Formula	Case	Method	Remark	0 K formation energy E_f relative to bulk corundum (R-3c) and H2O(g) [meV per cation]
a free-standing (11-20) film of 6 cation layers cut from α (corundum, R-3c) Al2O3	indexed on a 4.8 × 4.8 × 13.0 Å cell, with 1 H2O taken up on each face per 36 Å² cell	r2SCAN on r2SCAN+rVV10 geometries	not checked against measurements	226.6